First-principles data

rVV10 run on AlBCS (No. 156) finished: electronic DOS in a window of about ±0.2 eV centered on the Fermi energy = 0.287 states/eV per atom, Fermi-surface average of vF = 6.574 10⁵ m/s
PBE run on Na6ZnGa2 (No. 166) finished: formation energy = -0.01 eV atom⁻¹
MACE-MPA-0 (machine-learned potential) run on manganese silicon nitride (MnSiN2) (No. 8) finished: B0 = 133 GPa
PBE run on CdHgZn2S4 (No. 156), (0001)-plane biaxial strain: -3%, cell clamped out of plane (remark: without LO-TO splitting) finished: top zone-centre optical mode = 345 cm⁻¹
r2SCAN run on AuBO2 (P3m1) finished: volume = 9.9 Å³ per atom
optB86b-vdW run on CoZnOTe (No. 160), (0001) biaxial strain, ε = +0.5% finished: calculated band gap = 0.00 eV
r2SCAN run on KMgBi (No. 129), [100], [001] shear strain component = +2.25% finished: lowest zone-center optical phonon frequency (negative if imaginary) = 57.57 cm⁻¹
r2SCAN run on Sc3In2GaN6 (R3) finished: calculated band gap = 1.99 eV
GFN1-xTB (tight binding) run on Si5C3 (Pm), +2% uniaxial strain along [100] finished: electronic DOS in a window of about ±0.2 eV centered on the Fermi energy = 0.134 states/eV per atom, strain-induced change in total energy = 3.923 meV per atom, uniaxial stress σ (positive in tension) = 4.437 GPa
MACE-MPA-0 (machine-learned potential) run on BaPbZr2O6 (No. 25) finished: B0 = 137 GPa
MS2 run on ZnHgSeTe (No. 156) (remark: doubtful: it includes the strain energy of another functional's geometry) finished: formation energy = -0.32 eV atom⁻¹
GLLB-SC run on HfSn2S4Se2, sheet finished: calculated direct band gap = 1.985 eV
PBEsol run on CuBiC2O6 (No. 148) finished: formation energy = -1.20 eV atom⁻¹
PET-OMAD-S (machine-learned potential) run on RhPt (No. 166), [1-100], [11-20] shear strain component = +1.2% finished: lowest zone-center optical phonon frequency (negative if imaginary) = 126.5 cm⁻¹
PBE+D3(BJ) run on ScSb3SeTe5 (No. 6) finished: directional harmonic mean hole mass ⟨1/mh*⟩⁻¹ = 0.124 m_e
PET-MAD-S 1.6 (machine-learned potential) run on ordered W0.5Mo0.5N (No. 194) (remark: without LO-TO splitting) finished: top zone-centre optical mode = 619 cm⁻¹